First-principles data

LDA gives a bilayer of α-In2Se3 (fourfold side down) on α-In2Se3 (fourfold side up) sliding from AcBbA BcCaB to AcBbA CaAbC stacking (at -1% biaxial strain, sites lettered from the bottom, anions in capitals) (remark: not checked against measurements; a layer's own planes slip at some shifts, so it may keep its form only by symmetry) a shear domain-wall energy per unit length in the FK model of 0.664 eV/nm, a line energy of a tensile domain wall in the Frenkel-Kontorova model of 1.239 eV/nm and a Frenkel–Kontorova soliton width for a tensile wall of 6.46 nm.
LDA predicts that AP-stacked bilayer HfS<sub>2</sub> along the sliding path from AbC AcB to AbC BaC (biaxial strain of -2%, stacking sequence read from the bottom up, capital letters denote anions) (remark: not checked against measurements) has a shear domain-wall energy per unit length in the FK model of 0.650 eV/nm, a line energy of a tensile domain wall in the Frenkel-Kontorova model of 1.033 eV/nm and a Frenkel–Kontorova soliton width for a tensile wall of 8.00 nm.